Calculated properties

At the DFT (PBE) level, a 2D form of HAlO2 shows an electron affinity χ of 1.4 eV.

According to DFT (PBEsol), a 2D form of Bi3SbS6 (remark: doubtful) has an electron affinity χ of 5.3 eV.

According to PBE0@PBE, a 2D form of SnPt2S2Te3Se (remark: doubtful) has an electron affinity χ of 3.7 eV.

At the DFT (PBE) level, a 2D form of VSSe shows an electron affinity χ of 5.6 eV.

According to DFT (PBEsol), a sheet of CuInS2 has an electron affinity χ of 4.6 eV.

According to DFT (PBEsol), a 2D form of ordered GeS1.5Se0.5 (remark: doubtful) has an electron affinity χ of 5.7 eV.

At the hybrid DFT (HSE06) level, a sheet of CuBr shows an electron affinity χ of 3.1 eV.

At the rev-vdW-DF2 level, a sheet of AlN (+1.6% biaxial strain in its plane) shows an electron affinity χ of 2.8 eV.

At the DFT (PBEsol) level, a 2D form of HSnPS3 shows an electron affinity χ of 3.7 eV.

At the DFT (PBEsol) level, a 2D form of ordered Hf0.8Ti0.2Se2 shows an electron affinity χ of 5.3 eV.

At the DFT (PBEsol) level, a 2D form of AlFeP2S6 (+2.4% uniaxial strain along the shortest lattice vector) shows an electron affinity χ of 4.4 eV.

At the vdW-DF-C09 level, a sheet of P (+0.8% biaxial strain in its plane) shows an electron affinity χ of 4.2 eV.